Simulation summary

According to r²SCAN+rVV10, (Sc, Cl) co-doped rutile TiO2 with 1 Sc replacing Ti and 1 Cl replacing O in 8 formula units (lowest-energy config. found, stress = 0, SG Cm, ideal rutile axes, a ≤ b) (remark: not checked against measurements; undoped rutile TiO2 comes out much too soft; includes local shifts around the defects) has a mean polar displacement of Ti along a of 0.083 Å, a mean polar displacement of Ti along b of 0.058 Å and a mean polar displacement of Ti along c of 0.000 Å.